formula, space group, theory, remark, mixing energy relative to BaCuAs and BaAuAs in the P63/mmc structure [meV/atom]
Ba2CuAuAs2, C2/m, vdW-DF, doubtful: it includes the strain energy of another functional's geometry, 1.965